LaPt$_{2}$Ga (No. 194)
functional: r2SCAN
absolute value of the nuclear quadrupole coupling constant of gallium: 35.3 MHz
highest Ga NQR frequency: 17.6 MHz

BaRuIrB$_{2}$ (No. 119)
functional: r2SCAN
absolute value of the nuclear quadrupole coupling constant of ruthenium: 158 MHz
highest Ru NQR frequency: 47.3 MHz
EFG tensor eigenvalue V$_{zz}$ for B: 1.68 ×10²¹ V/m²
boron electric field gradient (EFG) asymmetry parameter: 0.03
absolute value of the nuclear quadrupole coupling constant of boron: 1.65 MHz
highest B NQR frequency: 0.827 MHz

NaAlCr$_{2}$O$_{8}$ (No. 12)
functional: r2SCAN
absolute value of the nuclear quadrupole coupling constant of aluminum: 0.656 MHz
highest Al NQR frequency: 0.185 MHz
EFG tensor eigenvalue V$_{zz}$ for Cr: 1.38 ×10²¹ V/m²
chromium electric field gradient (EFG) asymmetry parameter: 0.29
absolute value of the nuclear quadrupole coupling constant of chromium: 5.02 MHz
highest Cr NQR frequency: 2.54 MHz

CaNi$_{2}$As$_{2}$ (No. 139)
functional: r2SCAN
absolute value of the nuclear quadrupole coupling constant of nickel: 6.21 MHz
highest Ni NQR frequency: 3.11 MHz
EFG tensor eigenvalue V$_{zz}$ for As: 14.8 ×10²¹ V/m²
arsenic electric field gradient (EFG) asymmetry parameter: 0.00
absolute value of the nuclear quadrupole coupling constant of arsenic: 111 MHz
highest As NQR frequency: 55.5 MHz

PdPt8Cu2 (C2/m)
functional: r2SCAN
absolute value of the nuclear quadrupole coupling constant of copper: 4.94 MHz
highest Cu NQR frequency: 2.49 MHz

CaCoB$_{14}$ (No. 74)
functional: r2SCAN
absolute value of the nuclear quadrupole coupling constant of cobalt: 71.0 MHz
highest Co NQR frequency: 13.9 MHz

C$_{30}$H$_{24}$Cl$_{2}$CuN$_{4}$O$_{2}$ (No. 2)
functional: r2SCAN+rVV10
absolute value of the nuclear quadrupole coupling constant of oxygen: 8.63 MHz
highest O NQR frequency: 2.58 MHz
EFG tensor eigenvalue V$_{zz}$ for Cl: 12.9 ×10²¹ V/m²
chlorine electric field gradient (EFG) asymmetry parameter: 0.10
absolute value of the nuclear quadrupole coupling constant of chlorine: 25.5 MHz
highest Cl NQR frequency: 12.8 MHz

Ca$_{8}$H$_{2}$As$_{4}$O (No. 139)
functional: r2SCAN
absolute value of the nuclear quadrupole coupling constant of oxygen: 2.74 MHz
highest O NQR frequency: 0.821 MHz

Sr(ClO2)2 (Ccce)
functional: r2SCAN+rVV10
absolute value of the nuclear quadrupole coupling constant of chlorine: 108 MHz
highest Cl NQR frequency: 56.2 MHz
EFG tensor eigenvalue V$_{zz}$ for O: 23.8 ×10²¹ V/m²
oxygen electric field gradient (EFG) asymmetry parameter: 0.34
absolute value of the nuclear quadrupole coupling constant of oxygen: 14.7 MHz
highest O NQR frequency: 4.32 MHz

Zn$_{2}$GaCr$_{3}$Te$_{8}$ (No. 166)
functional: r2SCAN+rVV10
absolute value of the nuclear quadrupole coupling constant of gallium: 1.89 MHz
highest Ga NQR frequency: 0.943 MHz
EFG tensor eigenvalue V$_{zz}$ for Cr: 1.08 ×10²¹ V/m²
chromium electric field gradient (EFG) asymmetry parameter: 0.95
absolute value of the nuclear quadrupole coupling constant of chromium: 3.90 MHz
highest Cr NQR frequency: 2.23 MHz

CrZnAl2 (I4/mmm)
functional: r2SCAN
absolute value of the nuclear quadrupole coupling constant of zinc: 13.0 MHz
highest Zn NQR frequency: 3.84 MHz
EFG tensor eigenvalue V$_{zz}$ for Al: -0.48 ×10²¹ V/m²
aluminum electric field gradient (EFG) asymmetry parameter: 0.12
absolute value of the nuclear quadrupole coupling constant of aluminum: 1.72 MHz
highest Al NQR frequency: 0.513 MHz

LaCuAgZn3 (P-6m2)
functional: r2SCAN
absolute value of the nuclear quadrupole coupling constant of copper: 17.5 MHz
highest Cu NQR frequency: 8.73 MHz
EFG tensor eigenvalue V$_{zz}$ for Ag: -6.89 ×10²¹ V/m²
silver electric field gradient (EFG) asymmetry parameter: 0.00
EFG tensor eigenvalue V$_{zz}$ for Zn: -3.11 ×10²¹ V/m²
zinc electric field gradient (EFG) asymmetry parameter: 0.27